Calculated properties

Ga2Al3 (R-3m), Al_i^0, 65-site supercell, μ_Al at the Al-rich limit | r²SCAN (remark: doubtful: a label or description may not fit the structure that was computed) | formation energy: 1.57 eV
Mn2Fe4PdNi5 (P2/m), V_Ni^0 (next to 6 Fe, 2 Mn, 3 Ni and 1 Pd), 24-atom host supercell, chemical potentials taken from the elemental phases | HSE06 (remark: doubtful: it includes the strain energy of another functional's geometry) | formation energy: 1.46 eV
Zr2RuGe2 (P4/mbm), V_Zr^0, 30-atom host supercell, chemical potentials taken from the elemental phases | r2SCAN+rVV10 | formation energy: 3.51 eV
Ni2CuAl3 (P21/m), neutral Cu vacancy, 24-atom cell, from the pure elements | PET-OMat-S (machine-learned potential) | formation energy: 0.28 eV
Zr2Ti3NbN6 (P3m1), Nb_Ti^0 (site 3 of 3), 48-atom host supercell, chemical potentials taken from the elemental phases | r2SCAN+D3(BJ)-ATM | formation energy: 1.40 eV
Ga6P3AsSb2 (P3m1), V_Ga^0 (site 4 of 6), 36-atom host supercell, chemical potentials taken from the elemental phases | r²SCAN (remark: doubtful) | formation energy: 4.04 eV
La2ZrRh4Sb3 (P-4m2), neutral Rh vacancy (site 1 of 3), 30-atom cell, from the pure elements | SevenNet-0 (machine-learned potential) | formation energy: 0.74 eV
Sn4PtS2Se8 (P3m1), neutral Se vacancy (site 7 of 8), 45-atom cell, from the pure elements | r²SCAN (remark: doubtful: it includes the strain energy of another functional's geometry) | formation energy: 1.36 eV
InSbSSe2, V_In^0 in a sheet, 35-atom host supercell, chemical potentials taken from the elemental phases | PBEsol (remark: doubtful: the cells may differ in a second way, such as a distortion that only some of them made, so their differences needn't come from the stated change) | formation energy: 3.90 eV
InGa2Al4N7 (R3m), neutral Al vacancy (site 4 of 4), 42-atom cell, from the pure elements | PBEsol | formation energy: 9.30 eV
Ca2Cu3ZnGe4 (P-4m2), V_Cu^0 (4-fold site), 30-atom host supercell, chemical potentials taken from the elemental phases | BEEF-vdW (remark: doubtful: it includes the strain energy of another functional's geometry) | formation energy: 0.95 eV
Ca2Pd4CuAs3 (P-4m2), V_Pd^0 (site 1 of 3), 30-atom host supercell, chemical potentials taken from the elemental phases | r2SCAN+SOC (remark: doubtful: it includes the strain energy of another functional's geometry) | formation energy: 1.03 eV
TaNi7 (P-6m2), V_Ni^0 (site 3 of 3), 24-site supercell, μ_Ta at the Ta-rich limit | PBEsol | formation energy: 1.61 eV
Rb3Mn2Br7 (I4/mmm), neutral Br vacancy (site 1 of 3), 24-atom cell, from the pure elements | HSE06 (remark: not the ground state; doubtful: it includes the strain energy of another functional's geometry) | formation energy: 3.74 eV
K2Cu3Ge5O14 (P-1), V_O^0 (site 1 of 7), 48-atom host supercell, chemical potentials taken from the elemental phases | TM (remark: doubtful: it includes the strain energy of another functional's geometry) | formation energy: 2.80 eV
ZrTi2Sn2S10 (P3m1), V_S^0 (site 7 of 10), 45-atom host supercell, chemical potentials taken from the elemental phases | r2SCAN+D3(BJ) | formation energy: 2.03 eV
ScTi3 (Pmmn), neutral Sc-on-Ti antisite (site 1 of 2), 32-atom cell, Ti-rich | SCAN+rVV10 (remark: doubtful: it includes the strain energy of another functional's geometry) | formation energy: -0.03 eV
MnPtCu2 (P4/mmm), Mn_Pt^0, 32-atom host supercell, chemical potentials taken from the elemental phases | r²SCAN | formation energy: 1.53 eV
Sr2Bi2O2Te3 (C2/m), Bi_Sr^0, 27-atom host supercell, chemical potentials taken from the elemental phases | HSE06 (remark: doubtful: it includes the strain energy of another functional's geometry) | formation energy: 5.07 eV
CaCdI4 (C2/m), O_i^0, 36-atom host supercell, chemical potentials taken from the elemental phases | r2SCAN+D4 | formation energy: -0.45 eV
Sr3Pt4Zn4 (Immm), Zn_Pt^0 (3-fold site), 33-atom host supercell, chemical potentials taken from the elemental phases | PET-MAD-S 1.6 (machine-learned potential) | formation energy: 1.08 eV
AgCuIn2Bi2 (F222), Bi_Ag^0, 36-atom host supercell, chemical potentials taken from the elemental phases | BEEF-vdW (remark: doubtful: it includes the strain energy of another functional's geometry) | formation energy: 1.35 eV
VIrO5 (C2/c), Vac_Ir^0, 28-atom host supercell, chemical potentials taken from the elemental phases | r²SCAN (remark: doubtful) | formation energy: 6.41 eV
CuNi2TeO6 (R3), V_Ni^0 (site 2 of 2), 40-atom host supercell, chemical potentials taken from the elemental phases | PBEsol | formation energy: 0.78 eV
Hg3S2F2 (I213), V_Hg^0, 28-atom host supercell, chemical potentials taken from the elemental phases | r2SCAN+rVV10 (remark: doubtful: the cell, or its vacuum, may be too small for this result) | formation energy: 1.96 eV
Y4CNSe2 (P2/m), Y_i^0, 32-atom host supercell, chemical potentials taken from the elemental phases | PET-MAD-S 1.6 (machine-learned potential) | formation energy: 6.53 eV
BaMg2Bi2 (I4/mmm), V_Ba^0, 45-atom host supercell, chemical potentials taken from the elemental phases | r²SCAN (remark: doubtful) | formation energy: 3.41 eV
HfZrNb2S8 (C2/m), neutral S vacancy (site 4 of 4), 24-atom cell, from the pure elements | MACE-MPA-0 (machine-learned potential) (remark: doubtful: it includes the strain energy of another functional's geometry) | formation energy: 2.81 eV
HfRh6Sb (P4/mmm), V_Sb^0, 32-atom host supercell, chemical potentials taken from the elemental phases | PBEsol | formation energy: 3.96 eV
Zr5SnSb2 (C2/c), neutral Zr vacancy (site 1 of 3), 32-atom cell, from the pure elements | HSE06 (remark: doubtful: it includes the strain energy of another functional's geometry) | formation energy: 1.85 eV
Hf2TiNbN4 (I-4m2), V_N^0 (next to 3 Hf, 1 Nb and 2 Ti), 32-atom host supercell, chemical potentials taken from the elemental phases | PBEsol (remark: doubtful) | formation energy: 2.84 eV
Cd4HgS3Te2 (Cm), Hg_Cd^0 (next to 3 S and 1 Te), 30-atom host supercell, chemical potentials taken from the elemental phases | r²SCAN | formation energy: 1.07 eV